{"formula": "Ru(CH3NC(CH3)NCH2) adsorbed on Ru/Si-terminated CsCl-type RuSi(110)", "xc": "rev-vdW-DF2", "shortest bond from adsorbate Ru to surface Si [Å]": 2.24, "shortest bond from adsorbate Ru to surface Ru [Å]": 2.61, "shortest bond from adsorbate N to surface Ru [Å]": 2.15, "Ru-C bond length within the adsorbate [Å]": 2.12, "Ru-N bond length within the adsorbate [Å]": 2.12, "longest C-N bond length within the adsorbate [Å]": 1.47}